| formula | symmetry | case | method | remark | result |
|---|---|---|---|---|---|
| scheelite-type ScVO4 | - | neutral missing O atom, 24-atom supercell | PBEsol | - | net spin magnetisation per cell 2 μB; maximum local spin moment 0.844 μB |
| 4H-GaSe | - | Ga-site Cd (site 2 of 4), 12.5% Cd doping | PBEsol+D3(BJ) | doubtful | net spin magnetisation per cell 0.000 μB; maximum local spin moment 0.000 μB |
| CsCuC2 | P42/mmc | N substituting for C, 1 in 16 | r²SCAN+D3(BJ)-ATM | doubtful | net spin magnetisation per cell 0.259 μB; maximum local spin moment 0.013 μB |
| Ni2Mo3O8 | P6_3mc, hexagonal | O-site H (next to 2 Mo and 2 Ni), 1-in-16 replacement | r²SCAN+rVV10 | - | net spin magnetisation per cell 7 μB |
| Ca2MnI6 | - | Mn-site Cu in a sheet, 1-in-4 replacement | LDA | - | net spin magnetisation per cell 16 μB; maximum local spin moment 4.758 μB |
| K2ScTlCl6 | R3 | Sr substituting for K (site 1 of 2), 1 in 8 | PBEsol | - | net spin magnetisation per cell 1 μB; maximum local spin moment 0.187 μB |
| Al2GeS | I-42d, tetragonal | Ge-site As, 1-in-8 replacement | optB88-vdW | doubtful | net spin magnetisation per cell 0.002 μB; maximum local spin moment 0.000 μB |
| NiAl2O4 spinel | - | Ni-site Mg, 1-in-4 replacement | HSE06 | - | net spin magnetisation per cell 6 μB; maximum local spin moment 1.769 μB |
| Sr2GeO4 | P2_1/c, monoclinic | Ge-site Nb, 1-in-4 replacement | LDA | - | net spin magnetisation per cell 0.917 μB; maximum local spin moment 0.485 μB |
| h-LiMnBO3 | - | Li-site Pb, 1-in-6 replacement | PBEsol | not the ground state | net spin magnetisation per cell 29 μB; maximum local spin moment 4.144 μB |
| W3MoSeTe7 | P3m1, trigonal | Te-site Bi (site 3 of 7), 1-in-21 replacement | N12 | doubtful | net spin magnetisation per cell 0.222 μB; maximum local spin moment 0.035 μB |
| Cs2MgPb | Cmcm, orthorhombic | neutral missing Pb atom, 32-atom supercell | HSE06 | doubtful: a hybrid seldom loses a moment, so this one has probably kept a false state from its start | net spin magnetisation per cell 0.000 μB; maximum local spin moment 0.000 μB |